DFT results

## Al4Cu3CoTa4 in Amm2, No. 38, pressurized to 10 GPa
GGA-PBEsol results
density of electronic states g(E) within roughly 0.4 eV on either side of the Fermi level: 0.708 states/eV per atom

## orthorhombic palladium monosilicide, ε_[010] = +0.75%, uniaxial
mTASK results
density of electronic states g(E) within roughly 0.2 eV on either side of the Fermi level: 0.205 states/eV per atom